{"formula": "oxygen vacancy with incorporated hydrogen near the interface between amorphous HfO₂ and the amorphous InGaZnO₄ beneath it", "case": "1.0 Å into the a-InGaZnO₄ from interface 1", "xc": "TASK", "remark": "one site in one model; one charge is only metastable; the glass itself may hold the carrier; the same calculation in HSE06 missed its lab check", "ε(0/-1) − E_VBM, a-InGaZnO₄ [eV]": 2.50}